[ωB97X-D3(BJ)] initial complex of SiCl(CH3)3 with BH3 on the gas-phase ligand-exchange pathway to SiHCl(CH3)2 + BH2CH3, calculated as a singlet: interatomic distance R(Si-C) for the bond cleaved during the reaction = 1.85 angstrom, Mayer bond order (MBO) of the Si–C bond cleaved during the reaction = 1.18, interatomic distance R(B-H) for the bond cleaved during the reaction = 1.20 angstrom, Mayer bond order (MBO) of the B–H bond cleaved during the reaction = 0.95, silicon–hydrogen distance for the bond that the reaction forms = 3.14 angstrom, MBO of the Si–H bond that forms in the reaction = 0.00
[B3LYP-D4/C-PCM] the second transition state in the aqueous cleavage of the Si-C bond of SiF3-CH3 (a cluster model of a low-k organosilicate) by NH2O⁻, 3 further explicit waters, etchant at 1 mol/L, associative path; at this point: Si-O forms and H transfer: distance between the central Si and the leaving C = 1.925 angstrom, unsigned wavenumber of the imaginary mode = 290 cm⁻¹, r(Si–O, forming) = 1.823 angstrom, ∠(incoming group···central atom–leaving group) = 95 deg
[ωB97X-D3(BJ)] gaseous Si(CH2Ph)Cl3⁻, doublet, anion of: (benzyl)trichlorosilane: Si–C interatomic distance (central atom to ligand) = 1.906 angstrom, shortest centre–ligand Si–Cl bond distance = 2.122 angstrom, max. central atom-ligand distance d(Si-Cl) = 2.276 angstrom, smallest ∠(C–Si–Cl) = 96 deg, θ_max(C–Si–Cl) = 102 deg, smallest chlorine–silicon–chlorine angle = 98 deg
[B3LYP-D4/C-PCM] first transition state in the aqueous cleavage of the Si-C bond of Si(OH)3-CH2SiH3 (a cluster model of SiC or SiCO) by water (helped by NH3), 3 further explicit waters, etchant at 1 mol/L, associative path; at this point: Si-O forms and H transfer: distance between the central Si and the leaving C = 1.872 angstrom, unsigned wavenumber of the imaginary mode = 577 cm⁻¹, r(Si–O, forming) = 2.024 angstrom, ∠(incoming group···central atom–leaving group) = 86 deg
[B3LYP-D4/C-PCM] the first transition state in the aqueous cleavage of the Si-C bond of SiF3-CH3 (a cluster model of a low-k organosilicate) by OH⁻ with N(CH3)4⁺, 3 further explicit waters, etchant at 1 mol/L, its parts already together, associative path; at this point: Si-O forms and H transfer: distance between the central Si and the leaving C = 1.819 angstrom, unsigned wavenumber of the imaginary mode = 35 cm⁻¹, r(Si–O, forming) = 2.909 angstrom, ∠(incoming group···central atom–leaving group) = 81 deg
[ωB97X-D3(BJ)] the transition state of the gas-phase silylation Co(CH2CHCH2)(CO)3 + Si2H6 → Co(SiH3)(CO)3 + SiH3CH2CHCH2, singlet path: length of the developing silicon–carbon bond = 2.09 angstrom, Si–C Mayer bond order (forming bond) = 0.66
[B3LYP-D4/C-PCM] first transition state in the aqueous cleavage of the Si-C bond of Si(CH2SiH3)2F-CH2SiH3 (a cluster model of SiC or SiCO) by acid hydrolysis with H3O⁺, 3 further explicit waters, etchant at 1 mol/L, direct path with no adduct; at this point: 2 H transfers: distance between the central Si and the leaving C = 1.940 angstrom, unsigned wavenumber of the imaginary mode = 1081 cm⁻¹
[ωB97X-D3(BJ)] gaseous Si(nPr)Cl2⁻, singlet, anion of: dichloro(propyl)silicon: Si–C interatomic distance (central atom to ligand) = 1.929 angstrom, Si–Cl interatomic distance (central atom to ligand) = 2.218 angstrom, ∠C–Si–Cl = 97 deg, angle Cl-Si-Cl = 98 deg